Calculated properties

At the DFT (r2SCAN) level, Cl on C's site in B4C (Cm) (on the 2a site with 4 B neighbours at a mean 1.56 Å) (remark: this charge state isn't settled) shows a Cl local moment for q = +2 (PAW sphere) of 0.00 μ_B.